Compound; Space group; Theory; Remark; Formation energy from the elements [eV/atom]
YScInN₃ (yttrium scandium indium nitride); No. 156; LDA; doubtful: it includes the strain energy of another functional's geometry; -1.42